DFT results

ordered Mg0.25Cd0.75Te in P-43m; r2SCAN+rVV10; static dielectric constant used in the polaron calculation 9.5; average LO phonon energy 22 meV